Simulation summary

compound & space group & method & result \\
\hline
MgCd$_2$Cl$_6$ & #12 & r2SCAN+rVV10 & exfoliation energy per unit area 11.6 meV/Å^2; energy cost per atom of exfoliating a layer 48 meV/atom; ionization potential of the 2D sheet 8.32 eV; electron affinity E$_{EA}$ of the free-standing monolayer 3.42 eV \\
Ba$_2$ZnAl & #160 & r2SCAN+rVV10 & exfoliation energy per unit area 33.4 meV/Å^2; energy cost per atom of exfoliating a layer 151 meV/atom; density of states D(E$_F$) of the free-standing layer 0.83 per eV per atom; single-layer work function Φ 2.42 eV; monolayer total magnetic moment 0.58 μB per formula unit \\